Calculated properties

Within PBEsol ΔSCF on r²SCAN geometries, vanadium (V, which isn't a vacancy) on Ti's site in rutile TiO2 in P42/mnm (charge +1, atom: O with 1 V at 1.76 Å and 2 Ti at 2.08 to 2.13 Å, 1.8 Å from the defect) (remark: such values missed their lab check) is found to have an E<sub>B</sub>(O 1s) − E<sub>B</sub>(O 1s, perfect crystal) of 0.32 eV. Zn_Mo in MoSi<sub>2</sub>(110) (tetragonal, Mo/Si termination, site depth 0.1 Å) was studied in BEEF-vdW on rescaled rev-vdW-DF2 geometries (remark: the same calculation in rev-vdW-DF2 missed its lab check on pure metals), where its Zn_Mo defect formation energy with chemical potentials from solid Zn and solid Mo equals 0.97 eV and its segregation energy ΔE<sub>seg</sub> referenced to a like site 4.6 Å beneath the surface (negative values favour this site) equals -2.83 eV. a reaction intermediate of Ni(C<sub>2</sub>H<sub>5</sub>)Cl + Zn(C<sub>2</sub>H<sub>5</sub>)<sub>2</sub> → Ni(C<sub>2</sub>H<sub>5</sub>)<sub>2</sub> + Zn(C<sub>2</sub>H<sub>5</sub>)Cl (ligand exchange, gas phase) (in the singlet state, with the new bonds and those yet to be cleaved) was studied in ωB97M-V//ωB97X-D3(BJ) (remark: not checked against measurements), where its enthalpy relative to the separated reactants at 298 K equals -128.7 kJ/mol. Hafnium at the gallium position (Hf<sub>Ga</sub>) in zinc-blende gallium(III) phosphide (charge -1, spin 1, about C3v symmetry, nucleus: Ga with 4 P at 2.34 to 2.37 Å, 3.91 Å from the atom with the most spin, mean of 3 alike) was studied in DFT-HSE06 (remark: the isotropic part lacks core polarization), where its ⁶⁹Ga principal hyperfine coupling constant (smallest in magnitude) equals 129 MHz, its middle principal value of A(⁶⁹Ga) by magnitude equals 129 MHz and its gallium-69 hyperfine parameter along the principal axis of strongest coupling equals 134 MHz.